Simulation summary

crystal & space group & system & theory & remark & result \\
\hline
SiH2F* dissociation to SiHF* and H* on C54-phase TiSi2(131) with mixed Si/Ti termination (indexed with a < b < c) & - & - & harmonic transition-state theory on rev-vdW-DF2 & this method missed its lab check on barriers & log10 of the forward rate constant in s⁻¹ (200 °C) 8.0; log10 of the forward rate constant in s⁻¹ (300 °C) 9.0; log10 of the forward rate constant in s⁻¹ (400 °C) 9.7; log10 of the backward rate constant in s⁻¹ (300 °C, per site at unit coverages) 9.5 \\
molybdenum monophosphide (MoP) & P-6m2 & isolated [2-1-10] nanowire with a diameter of 0.95 nm, made, 16 atoms per unit cell, composition Mo8P8 & PBEsol on rescaled r2SCAN geometries & - & largest atomic magnetic moment 0.55 μB; lowest atomic magnetic moment (negative if opposed to the largest) -0.02 μB; net sum of the atomic magnetic moments (per 16-atom cell) 0.78 μB \\
H2NSO3⁻ binding to [Fe(H2O)6]³⁺ in water (giving [Fe(H2NSO3)(H2O)5]²⁺ + H2O) & - & ligand, in any protonation state: sulfamate & LC-ωPBE-D3(BJ)/SMD//B3LYP-D4 with no outer waters & the same calculation in ωB97M-V/SMD missed its lab check; the method's mean absolute error on like measurements is 8.8 log units & log10 of the binding constant at 25 °C 5.6 \\
gallium mononitride (GaN) & - & barium incorporated on the gallium sublattice, defects of charge -1, no scattering by free electrons or holes, mean over crystal directions & HSE06 (partly with r2SCAN force constants) + T-matrix and Boltzmann transport & the same calculation in r2SCAN missed its lab check on dopants that give free carriers; the defect's scattering is probably a little low; rough, as it's largely extrapolated to long waves; from a small supercell, whose images affect the defect strongly & lattice thermal conductivity at 300 K (1e21 defects/cm³) 25.4 W/(m K) \\
isolated Ba⁰–Tl⁰ atom pair & - & lowest state found, impact parameter b = 0, vs. E_cm & scalar-relativistic Hartree-Fock & not checked against measurements & distance of closest approach (at 300 eV) 1.060 Å; distance of closest approach (at 1000 eV) 0.794 Å; distance of closest approach (at 3000 eV) 0.581 Å \\
ScPdGa & Pnma & r2SCAN cell and atomic positions, with c > a > b & DFT-r2SCAN & - & product ρλ of resistivity and mean free path (constant mean free path, along a) 9.44 ×10⁻¹⁶ Ω m²; product ρλ of resistivity and mean free path (constant mean free path, along b) 13.6 ×10⁻¹⁶ Ω m²; product ρλ of resistivity and mean free path (constant mean free path, along c) 20.8 ×10⁻¹⁶ Ω m²; product ρλ of resistivity and mean free path (constant mean free path, from the conductivity's mean over directions) 13.2 ×10⁻¹⁶ Ω m² \\
an isolated pair of neutral Li and K atoms & - & lowest electronic state found, the interaction energy over the bare nuclei's repulsion & scalar-relativistic r2SCAN & not checked against measurements & screening function (0.6 Å apart) 0.0857; screening function (0.7 Å apart) 0.0676; screening function (0.8 Å apart) 0.0538; screening function (0.9 Å apart) 0.0422; screening function (1 Å apart) 0.0324; screening function (1.1 Å apart) 0.0245 \\
amorphous In-Ga-Zn-O (In:Ga:Zn = 1:1:2) & - & O atom (bonded to 1 In, 1 Ga and 2 Zn; 2.68 Å from the defect) at an O vacancy (charge 0; the missing O was bonded to 2 In and 2 Zn; nearest metals Zn at 1.7 Å, In at 2.0 Å, In at 2.1 Å, Zn at 2.4 Å and In at 3.2 Å) & DFT-r2SCAN & such values missed their lab check; a learned potential made the glass & quadrupole coupling C_Q of ¹⁷O -3.42 MHz; field-gradient asymmetry η 0.52 \\